First-principles data

r²SCAN+rVV10 predicts that XeF2 on W(110) bearing a (2×1) half layer of O at threefold sites (coverage 0.88 per nm², reacted: split into Xe (unbound) and 2 × F (on W), 2 Xe-F bonds opened) has a shortest F_ads–W_surf bond distance of 2.11 Å.
rev-vdW-DF2 gives HF on the clean (001) surface of tetragonal β-Mo2N-type W2N (molecular adsorption, coverage 0.68 nm⁻²) (remark: the surface is metastable, as it has a lower form; at best metastable, as a reacted form is lower in r2SCAN+rVV10) a shortest F_ads–W_surf bond distance of 2.35 Å.
r²SCAN+rVV10 predicts that HF adsorbed on bare W-terminated WC(0001) (molecular adsorption, coverage 1.14 nm⁻²) has a shortest F_ads–W_surf bond distance of 2.38 Å and a maximum adsorption-induced F–H bond length change of 0.044 Å.